Calculated properties

[PBEsol ΔSCF on r2SCAN+rVV10 geometries] SiO2(0001) (α-quartz, 9.7 geminal silanols/nm²), N atom (in C11H25HfN3; bonded to H, 2 C and Hf; donating an H bond to O; N-C 1.47 to 1.48 Å, N-Hf 2.31 Å) of reacted HfCp(NMe2)3 (turned into C11H25HfN3 (with H2 from the slab, on O)), adsorbed at an areal density of 0.70/nm² (remark: not checked against measurements; other products may be lower): N 1s binding-energy shift relative to gas-phase HfCp(NMe2)3 (N bonded to 2 C and Hf), averaged over 3 atoms of this kind = 2.32 eV
[PBEsol ΔSCF on r2SCAN+rVV10 geometries] clean RuAl(110), N atom (bonded to 2 C and Hf, and to Ru of the surface; one of 2 alike) of intact adsorbed HfCp(NMe2)3, adsorbed at an areal density of 1.00/nm² (remark: not checked against measurements; partly dissociated, with a bond stretched by over 18%; at best metastable, as a reacted form is lower): core-level N 1s binding-energy shift (relative to N bonded to 2 C and Hf in gaseous HfCp(NMe2)3, a mean over 3 such atoms, after adding the adsorbate-free surface's work function) = 0.46 eV
[PBEsol ΔSCF on r2SCAN+rVV10 geometries] clean α-Al2O3(0001), N atom (in C2H6N; bonded to 2 C, and to Al of the surface) of reacted Ta(NMe2)5 (split into C8H24N4Ta (on Al and O) and C2H6N (on Al)), adsorbed at an areal density of 0.73/nm² (remark: not checked against measurements; other products may be lower): N 1s core-level shift vs. N bonded to 2 C and Ta in gas-phase Ta(NMe2)5, averaged over 5 such atoms = -0.83 eV
[PBEsol ΔSCF on r2SCAN+rVV10 geometries] clean In0.5Ga0.5As(110), N atom (in F2N; bonded to 2 F, and to As of the surface) of reacted NF3 (split into F2N (on As) and F (on Ga and In)), adsorbed at an areal density of 0.69/nm² (remark: not checked against measurements; the alloy is an ordered stand-in; other products may be lower; less sure, as electrons probably drifted into a level that the hole pulls down): N 1s XPS peak shift in binding energy, referenced to N with 3 bonded F neighbours in NF3 vapour = -7.51 eV
[r2SCAN ΔSCF on HSE06 geometries] pseudomorphic Al0.25Ga0.75N/GaN(0001), N atom (bonded to 1 H at 1.00 Å and 3 Ga at 1.95 to 1.96 Å; bonded to the added H; 3.8 Å into the GaN from the interface at the N face (000-1) of GaN) at interstitial H (charge +1; 2.8 Å into the GaN from the interface at the N face (000-1) of GaN) in a stack (remark: atoms' shifts narrowly missed their lab check; one small model of the interface; the alloy is an ordered stand-in): ΔBE (N 1s, same atom, with defect minus without) = 1.25 eV
[PBEsol ΔSCF on r2SCAN+rVV10 geometries] bare NiSi (010) substrate (Pnma axes, b < a, c), N atom (bonded to C and Ta) of intact adsorbed Ta(NtBu)(NEt2)3, adsorbed at an areal density of 0.44/nm² (remark: not checked against measurements; the thin slab distorts; the surface is metastable, as it has a lower form; a charge-transfer final state, so the main line may lie higher): core-level N 1s binding-energy shift (relative to N bonded to C and Ta in gaseous Ta(NtBu)(NEt2)3, after adding the adsorbate-free surface's work function) = 0.36 eV
[r2SCAN ΔSCF on r2SCAN+rVV10 geometries] bare W(110) surface, N atom (bonded to 2 H and C, and to W of the surface) of intact adsorbed BuNH2, adsorbed at an areal density of 0.88/nm² (remark: not checked against measurements): core-level N 1s binding-energy shift (relative to N bonded to 2 H and C in gaseous BuNH2, after adding the adsorbate-free surface's work function) = 0.17 eV, initial-state part of the N 1s shift (relative to N bonded to 2 H and C in gaseous BuNH2, after adding the adsorbate-free surface's work function) = 3.16 eV, final-state (screening) part of the N 1s shift (relative to N bonded to 2 H and C in gaseous BuNH2, after adding the adsorbate-free surface's work function) = -2.99 eV
[HSE06 ΔSCF on r2SCAN geometries] h-boron nitride, C-for-B substitution adjacent to an Al-for-B substitution, at the measured lattice, charge +1, atom: N with 1 C at 1.33 Å, 1 B at 1.46 Å and 1 Al at 1.80 Å, 1.3 Å from the defect (remark: such values missed their lab check): ΔBE(N 1s) vs. defect-free bulk = 1.41 eV
[HSE06 ΔSCF on r2SCAN+rVV10 geometries] hydroxylated monoclinic ZrO2(-111), with 4.5 bridging OH per nm², N atom (bonded to 2 C and Zr) of intact adsorbed ZrCp(NMe2)3, coverage 0.75 per nm² (remark: not checked against measurements; partly dissociated, with a bond stretched by over 18%; a bond of the surface opens): ΔEB N 1s relative to ZrCp(NMe2)3 in the gas phase, N with 2 C and Zr neighbours, averaged over 3 atoms = -0.87 eV
[HSE06 ΔSCF on r2SCAN+rVV10 geometries] clean GaN(10-10), N atom (bonded to 2 C and Si, and to Ga of the surface) of intact adsorbed SiH3(NiPr2), adsorbed at an areal density of 1.01/nm² (remark: not checked against measurements; at best metastable, as a reacted form is lower): N 1s core-level shift (CLS) referenced to N coordinated by 2 C and Si in gas-phase SiH3(NiPr2) = 0.96 eV
[HSE06 ΔSCF on r2SCAN+rVV10 geometries] adsorbate-free hexagonal La2O3(0001), N atom (bonded to 2 C and Hf, and to La of the surface; one of 3 alike) of intact adsorbed Hf(NMe2)4, adsorbed at an areal density of 0.83/nm² (remark: not checked against measurements; a little less sure, as it converged slowly): N 1s core-electron binding energy shift (ΔCEBE) relative to N coordinated by 2 C and one Hf in the free TDMAH molecule = -0.53 eV
[HSE06 ΔSCF] Al2SiO5 on (0001) GaN, N atom (bonded to 1 Si at 1.78 Å and 3 Ga at 2.00 to 2.01 Å; bonded to the added Si; 1.5 Å into the GaN from the interface at the Ga face (0001) of GaN) at a Ga dangling bond (backed by three N) with Si in place of the Ga (charge +1; spin moment 1 μB; 1.0 Å into the GaN from the interface at the Ga face (0001) of GaN) in a stack (remark: atoms' shifts narrowly missed their lab check; one small model of the interface; the mean of any spin-split line): ΔBE(N 1s) vs. the interior average of defect-free GaN = 0.98 eV
[PBEsol ΔSCF on r2SCAN+rVV10 geometries] amorphous InGaZnO4 with 6.9 OH per nm², N atom (in C6H17HfN2O; bonded to 2 C and Hf) of the adsorbed product of the step O-Hf(NEtMe)3* + H2O → O-Hf(NEtMe)2(OH)* + HNEtMe (earlier: Hf(NEtMe)4 binds at O-H and loses NEtMe as HNEtMe), coverage 0.86 per nm² (remark: not checked against measurements; one small patch, and a learned potential made the glass; the surface is metastable, as it has a lower form; the product may have lower forms): N 1s binding energy shift vs. N bound to 2 C and Hf in gaseous TEMAH = -0.98 eV
[r2SCAN ΔSCF on r2SCAN+rVV10 geometries] β-phase Ga2O3 (010) facet with a hydroxyl layer of 5.8 terminally bound and 5.8 bridge-bonded OH per nm², N atom (in C11H25HfN3; bonded to 2 C and Hf) of reacted HfCp(NMe2)3 (turned into C11H25HfN3 (with H2 from the slab, on O)), adsorbed at an areal density of 0.73/nm² (remark: not checked against measurements; other products may be lower): N 1s binding-energy shift relative to gas-phase HfCp(NMe2)3 (N bonded to 2 C and Hf), averaged over 3 atoms of this kind = 0.18 eV, initial-state effect on the N 1s CLBE shift, referenced to N bonded to 2 C and Hf in HfCp(NMe2)3 vapor, mean over 3 such atoms = 0.95 eV, final-state component of the N 1s XPS shift relative to N with 2 C and Hf neighbors in gaseous cyclopentadienyltris(dimethylamido)hafnium, a mean over 3 such atoms = -0.77 eV
[HSE06 ΔSCF on r2SCAN+rVV10 geometries] hydroxylated monoclinic HfO2(001), with 7.6 bridging OH per nm², N atom (in C9H24HfN3; bonded to 2 C and Hf, and to Hf of the surface) of the adsorbed product of the step O-H* + Hf(NEtMe)4 → O-Hf(NEtMe)3* + HNEtMe, coverage 0.95 per nm² (remark: not checked against measurements; the product may have lower forms): N 1s binding energy shift vs. N bound to 2 C and Hf in gaseous TEMAH = 0.05 eV
[r2SCAN ΔSCF] TaN(001)/amorphous HfO2/TaN(001) with an excess of 4.8 O atoms nm⁻², N atom (bonded to 6 Ta at 2.17 to 2.30 Å; 3.1 Å from the defect's centre; 2.2 Å into the electrode from the electrode's other outer plane) at an N vacancy (4.4 Å into the electrode from the electrode's outer plane) in a stack (remark: atoms' shifts narrowly missed their lab check; one small model of the interface; the stack has a lower, rebuilt form): ΔBE (N 1s, same atom, with defect minus without) = -0.17 eV
[HSE06 ΔSCF on r2SCAN+rVV10 geometries] bare (100)-oriented germanium surface with asymmetric dimers in a primitive (2×2) pattern, N atom (bonded to 3 Si, and to Ge of the surface) of intact adsorbed trisilylamine, adsorbed at an areal density of 0.78/nm² (remark: not checked against measurements; at best metastable, as a reacted form is lower): N 1s XPS peak shift in binding energy, referenced to N with 3 bonded Si neighbours in SiH3(NSi2H6) vapour = -0.30 eV
[r2SCAN ΔSCF on HSE06 geometries] Si3N4 on polar-face Al0.25Ga0.75N, N atom (bonded to 1 Si at 1.87 Å, 1 Al at 1.90 Å and 2 Ga at 1.96 to 1.98 Å; 0.0 Å from the defect's centre; 0.7 Å into the Al0.25Ga0.75N from the interface at the N face (000-1) of Al0.25Ga0.75N) at an N dangling bond (backed by two Ga and one Al) (charge -1; 0.7 Å into the Al0.25Ga0.75N from the interface at the N face (000-1) of Al0.25Ga0.75N) in a stack (remark: atoms' shifts narrowly missed their lab check; one small model of the interface; the defect has rebonded away from its first site): ΔBE(N 1s) vs. the interior average of defect-free Al0.25Ga0.75N = -0.02 eV
[r2SCAN ΔSCF on r2SCAN+rVV10 geometries] bare Co(0001) surface, N atom (bonded to N and O, and to Co of the surface) of intact adsorbed N2O, adsorbed at an areal density of 1.19/nm² (remark: not checked against measurements; at best metastable, as a reacted form is lower): core-level N 1s binding-energy shift (relative to N bonded to N and O in gaseous N2O, after adding the adsorbate-free surface's work function) = -8.41 eV, initial-state part of the N 1s shift (relative to N bonded to N and O in gaseous N2O, after adding the adsorbate-free surface's work function) = -2.84 eV, final-state (screening) part of the N 1s shift (relative to N bonded to N and O in gaseous N2O, after adding the adsorbate-free surface's work function) = -5.57 eV
[r2SCAN ΔSCF on HSE06 geometries] SiO2/Si3N4 interface, N atom (bonded to 1 H at 1.01 Å and 2 Si at 1.71 to 1.75 Å; 5.1 Å from the defect's centre; 2.9 Å into the amorphous Si3N4 from the other interface) at an N vacancy (charge 0; spin moment 1 μB; 5.8 Å into the amorphous Si3N4 from the interface) in a stack (remark: atoms' shifts narrowly missed their lab check; one small model of the interface; the mean of any spin-split line; atoms move off their sites; a lower structure may be missing): N 1s core-level shift with respect to the mean binding energy in the interior of a-Si3N4 without the defect = 0.52 eV
[PBEsol ΔSCF on r2SCAN+rVV10 geometries] clean GaAs(110), N atom (bonded to 2 C and Ti; one of 2 alike) of intact adsorbed Ti(NMe2)4, adsorbed at an areal density of 0.74/nm² (remark: not checked against measurements): N 1s XPS chemical shift vs. N bonded to 2 C and Ti in gas-phase Ti[N(CH3)2]4 = 0.42 eV
[r2SCAN ΔSCF on r2SCAN+rVV10 geometries] bare AlN(10-10), surface N atom (bonded to 3 Al, and to Ru of the adsorbate; level with the adsorbate-free surface's top heavy atom; one of 2 alike) beside adsorbed RuCp2 (with a ligand detached from its metal), coverage 1.08 per nm² (remark: its lab check passed, but had no case like this; partly dissociated, with a bond stretched by over 18%): N 1s core-level shift with respect to the substrate line = -0.32 eV, N 1s CLS in the initial-state approximation, relative to the substrate peak = 0.01 eV, final-state contribution to the N 1s core-level shift relative to the substrate peak = -0.33 eV
[r2SCAN ΔSCF] β-trisilicon tetranitride (space group P6_3/m), vacancy on the N sublattice adjacent to a Ge-for-Si substitution, charge +3, on the N site with 3 Si at 1.73 Å, atom: N with 1 Ge at 1.75 Å and 2 Si at 1.76 Å, 1.8 Å from the defect (remark: such values missed their lab check): N 1s BE shift referenced to the same crystallographic site in the pristine host = 2.14 eV, N 1s binding energy minus its site-averaged value in the defect-free lattice = 2.25 eV, N 1s BE shift due to initial-state effects, relative to the same lattice site in the pristine bulk = 2.49 eV, core-hole screening component of the nitrogen 1s XPS chemical shift vs. the same crystallographic site in the defect-free crystal = -0.35 eV
[RPBE ΔSCF on r2SCAN+rVV10 geometries] bare Pt(111) surface, N atom (bonded to 2 C, and to Pt of the surface) of intact adsorbed pyridine, adsorbed at an areal density of 0.94/nm² (remark: not checked against measurements): core-level N 1s binding-energy shift (relative to N bonded to 2 C in gaseous pyridine, after adding the adsorbate-free surface's work function) = -1.04 eV